Simulation summary

When the (0001) surface of ZnIrF6 (R-3) (ending in Zn over 3 F, from the bulk band edges) is calculated with HSE06, the ionisation energy is 9.8 eV.
We ran r²SCAN+rVV10 with HSE06 band edges on the point defect v_Mo in hexagonal MoS2 (P6_3/mmc, no. 194) (remark: The perfect crystal gains by a distortion that a defect or a carrier set off in another calculation, so it is probably unstable at 0 K, and these numbers are for the undistorted form) and found that its transition level ε(0/-) measured from the VBM is 0.76 eV, its transition level ε(0/-) measured down from the CBM is 0.99 eV, its transition level ε(-/2-) measured from the VBM is 1.27 eV, its transition level ε(-/2-) measured down from the CBM is 0.47 eV, its transition level ε(2-/4-) measured from the VBM is 1.30 eV and its transition level ε(2-/4-) measured down from the CBM is 0.45 eV.
When the (10-1) surface of K4Ti3S14 (C2/c) (ending in S over K) is calculated with r²SCAN, the change in distance of the outermost S atoms from the slab midplane on relaxation is 0.01 Å.
When the point defect O_i in monoclinic Dy2OS2 (P2_1/c, no. 14) is calculated with DD-RSH-CAM (remark: 4f levels left out), the transition level ε(2+/0) measured from the VBM is 0.83 eV, the transition level ε(2+/0) measured down from the CBM is 3.13 eV, the transition level ε(0/2-) measured from the VBM is 2.07 eV and the transition level ε(0/2-) measured down from the CBM is 1.88 eV.
We ran r²SCAN on a statistically disordered mixed crystal of ScV0.25As0.75O4 (I4_1/amd, no. 141) and found that its formation energy is -2.6 eV per atom.
When a (100) slab of orthorhombic La4N2S3 (Pnnm, no. 58) (terminated by half a plane of S over N, from the bulk band edges) is calculated with r²SCAN, the conduction band minimum below the vacuum level is 3.3 eV.
We ran HSE06 on monoclinic RhPoBr (C2/m, no. 12) and found that its calculated electronic band gap of a single layer is 2.07 eV.
We ran r²SCAN with HSE06 band edges on the point defect Si_Al in triclinic Ga3AlO6 (P-1, no. 2) (at the defect's most favorable μ limit) and found that its energy of formation for net charge +1 with the electron chemical potential at the VBM is -2.27 eV and its energy of formation for net charge 0 with the electron chemical potential at the VBM is 2.32 eV.
We ran r²SCAN on the (001) surface of Fe2CuGe2 (Pmma) (ending in Fe over Ge) and found that its work function is 4.4 eV.
We ran r²SCAN+rVV10 with HSE06 band edges on the point defect Li_Mg in monoclinic MgCd2Te3 (Cc, no. 9) (at the defect's most favorable μ limit) and found that its energy of formation for net charge +1 with the electron chemical potential at the VBM is 1.16 eV, its energy of formation for net charge 0 with the electron chemical potential at the VBM is 1.19 eV and its energy of formation for net charge -1 with the electron chemical potential at the VBM is 1.28 eV.
We ran r²SCAN with HSE06 band edges on the point defect O_P in orthorhombic IrPTe (Pbca, no. 61) (at the defect's most favorable μ limit) and found that its formation energy for EF in the middle of the band gap is 2.74 eV.
When the (C_O–Ga_i) defect complex in monoclinic Ga2O3 is calculated with r²SCAN, the complex binding energy for (C_O-Ga_i) (q = +3) formed from C_O (q = 0) + Ga_i (q = +3) (positive means attraction) is 0.29 eV and the complex binding energy for (C_O-Ga_i) (q = +1) formed from C_O (q = 0) + Ga_i (q = +1) (positive means attraction) is 3.48 eV.
We ran HSE06 on a (11-20) slab of rhombohedral Ba4ZrO6 (R-3c, no. 167) (terminated by 2 Ba over 2 O, from the bulk band edges) and found that its ionisation energy is 4.2 eV.
When the point defect Li_Mg in tetragonal MgCdZn2Te4 (I-42m, no. 121) (at the defect's most favorable μ limit) is calculated with r²SCAN+rVV10 with HSE06 band edges, the energy of formation for net charge +1 with the electron chemical potential at the VBM is 1.15 eV, the energy of formation for net charge 0 with the electron chemical potential at the VBM is 1.05 eV and the energy of formation for net charge -1 with the electron chemical potential at the VBM is 1.13 eV.
When the point defect v_Cu in stannite Cu2HgGeS4 is calculated with r²SCAN with HSE06 band edges, the transition level ε(0/-) measured from the VBM is 0.04 eV and the transition level ε(0/-) measured down from the CBM is 1.05 eV.
When the (In_Zn–N_O) defect complex in ZnO is calculated with PBE0, the transition level ε(+/0) measured from the VBM is 0.95 eV.
When rhombohedral Cd3SnCl8 (R-3m, no. 166) is calculated with r²SCAN+rVV10, the hull distance is 37 meV per atom, the E_coh per atom is 2.84 eV per atom, the crystal density is 3.95 g/cm³ and the heat of formation with spin-orbit effects included is -1.335 eV per atom.
When a (211) slab of tetragonal LuCu2O4 (I4_1/a, no. 88) (terminated by LuO2 over Cu3O2, from the bulk band edges) is calculated with HSE06, the ionisation energy is 6.6 eV.
When a (101) slab of tetragonal HfTi2Pd4Sb4 (I-42m, no. 121) (terminated by half a plane of Sb over Pd, from the bulk band edges) is calculated with HSE06, the conduction band minimum below the vacuum level is 3.8 eV.
We ran r²SCAN on the (Cd_In–Cd_In) defect complex in InP and found that its transition level ε(-/2-) measured from the VBM is 0.28 eV.
When the point defect S_Cd in orthorhombic Cd3SeS2 (Fdd2, no. 43) (16b (0.01, 0.08, 0.5)) is calculated with r²SCAN+rVV10 with HSE06 band edges, the unpaired electron count at charge +2 is 0.00, the unpaired electron count at charge +1 is 1, the unpaired electron count at charge 0 is 0.00, the unpaired electron count at charge -1 is 1 and the unpaired electron count at charge -2 is 0.00.
When S vacancy in ScInS2 (R-3m) (in the growth that favours it most) is calculated with r²SCAN with HSE06 band edges, the energy of formation for net charge +2 with the electron chemical potential at the VBM is 0.99 eV and the energy of formation for net charge 0 with the electron chemical potential at the VBM is 2.17 eV.
When the point defect v_O in orthorhombic La3InO6 (Cmc2_1, no. 36) (8b lattice site, (x, y, z) = (0.16, 0.01, 0.27), growth limit where this defect forms most easily) is calculated with r²SCAN with HSE06 band edges (remark: further charges may be stable), the formation energy for EF in the middle of the band gap is 0.01 eV.
We ran r²SCAN on dilute-limit Mn incorporation in B2 FeCo (remark: it replaces Fe) and found that its enthalpy of solution at saturation is -0.03 eV, its volume change is 1.1 Å³ per solute atom and its impurity moment μ_imp is 3.4 μ_B.